First-principles data

With RPBE//r2SCAN+rVV10, we obtain for the reaction Al* + 3 F* + 2 HCOOH(g) → Al vacancy + AlF(HCOO)2(g) + 2 HF(g) at a top Al atom (originally bonded to 6 F) on α-AlF3(01-12) at its sixfold site (1.92 nm² cell) (remark: r2SCAN+rVV10 missed its lab check on which materials etch) an overall reaction energy per removed atom of 3.43 eV.
With HSE06-D3(BJ)//r2SCAN+rVV10, we obtain for the reaction Sc* + 3 F* + 2 CH3COOH(g) → Sc vacancy + ScF(CH3COO)2(g) + 2 HF(g) at a top Sc atom (originally bonded to 5 F) on five-coordinate site of ScF3(100) (cell area 1.62 nm²) (remark: r2SCAN+rVV10 missed its lab check on which materials etch; includes a rearrangement of the surface; the vacancy's form may be peculiar to r2SCAN+rVV10) an overall reaction energy per removed atom of 5.21 eV.